RPBE//r2SCAN+rVV10 run on initially bare Cu(111), after adsorbing 4.6 O per nm², removal of one surface atom as Cu(g), 0.66 nm² cell (remark: not checked against measurements; an upper bound) finished: minimum removal energy over the sites sampled, any ligands coming from the surface = 3.78 eV
HISS run on O vacancy with added H near the amorphous Al2O3/amorphous InGa3Zn2O8 interface, at a depth of 2.0 Å in amorphous Al2O3 from interface 1 (remark: one site in one model; one charge is only metastable; the passivant doesn't stay bonded at the defect; includes a wider rearrangement of the stack; an unsure charge correction; the same calculation in HSE06 missed its lab check) finished: thermodynamic charge-state transition energy (+3/+1) measured from the valence band top of amorphous InGa3Zn2O8 = 4.17 eV